Calculated properties

We ran PBEsol on HSE06 geometries on Ta on Si's site in 4H-SiC (P63mc) (4H polytype, charge 0, spin 1/2, on the quasi-cubic site of Si, about C1 symmetry, nucleus: Si with 4 C at 1.85 to 1.89 Å, 3.18 Å from the atom with the most spin, mean of 2 alike) (remark: not fully relaxed) and found that its spin density integrated over the atom's Voronoi cell is 0.014 electrons.

When the complex formed by a Te-for-P substitution and a Si-for-Ga substitution in zinc-blende gallium monophosphide (No. 216) (charge +1, spin 1/2, about C3v symmetry, nucleus: Ga with 4 P at 2.35 to 2.39 Å, 3.93 Å from the atom with the most spin, mean of 6 alike) is calculated with HSE06 (remark: this charge is never the stable one), the spin density integrated over the atom's Voronoi cell is 0.017 electrons, the s-orbital spin population in the atom's PAW sphere is 0.003 electrons, the p-orbital spin population in the atom's PAW sphere is 0.008 electrons and the N_d↑ − N_d↓ in the atom's PAW sphere is 0.002 electrons.

When the complex formed by a W-for-Hf substitution and a C-for-O substitution in monoclinic hafnium(IV) oxide (No. 14) (charge -2, spin 1, on the O site with 4 Hf at a mean 2.20 Å, about C1 symmetry, nucleus: Hf with 7 O at 2.02 to 2.31 Å, 3.29 Å from the atom with the most spin) is calculated with r²SCAN on HSE06 geometries, the spin density integrated over the atom's Voronoi cell is 0.003 electrons.

We ran PBEsol on HSE06 geometries on the complex formed by an O vacancy and a Ge-for-Y substitution in cubic yttrium sesquioxide (No. 206) (charge 0, spin 1/2, on the Y site with 6 O at a mean 2.28 Å, about C1 symmetry, nucleus: Y with 5 O at 2.21 to 2.30 Å, 3.79 Å from the atom with the most spin) (remark: this charge is never the stable one) and found that its spin density integrated over the atom's Voronoi cell is 0.153 electrons.

When the complex formed by a N-for-As substitution and antisite Ga on the As sublattice in zinc-blende gallium monoarsenide (No. 216) (charge 0, spin 1, about Cs symmetry, nucleus: Ga with 4 Ga at 2.44 to 2.59 Å, part of the defect and with the most spin) is calculated with HSE06 (remark: the ground state is unsure), the spin density integrated over the atom's Voronoi cell is 0.520 electrons, the s-orbital spin population in the atom's PAW sphere is -0.002 electrons, the p-orbital spin population in the atom's PAW sphere is 0.421 electrons and the N_d↑ − N_d↓ in the atom's PAW sphere is 0.024 electrons.

When the complex formed by a Ti-for-Zr substitution and a C-for-O substitution in baddeleyite (zirconium(IV) oxide) (charge -1, spin 1/2, on the O site with 4 Zr at a mean 2.21 Å, about C1 symmetry, nucleus: Zr with 6 O at 2.04 to 2.32 Å and 1 C at 2.26 Å, 2.26 Å from the atom with the most spin) is calculated with DD-PBE0 on HSE06 geometries (remark: this charge is never the stable one), the spin density integrated over the atom's Voronoi cell is 0.028 electrons.

When the complex formed by an O vacancy and a B-for-Si substitution in zircon-type hafnium(IV) silicate (charge 0, spin 1/2, about Cs symmetry, nucleus: Hf with 7 O at 2.10 to 2.26 Å, with the most spin) is calculated with r²SCAN on HSE06 geometries, the spin density integrated over the atom's Voronoi cell is 0.332 electrons.

We ran DD-PBE0 on HSE06 geometries on a Mn-for-Si substitution in zinc-blende SiGe (an ordered alloy, charge +1, spin 1, about Td symmetry, nucleus: Si with 4 Ge at 2.40 Å, 5.55 Å from the atom with the most spin, mean of 6 alike) (remark: may be spin-contaminated) and found that its spin density integrated over the atom's Voronoi cell is -0.001 electrons.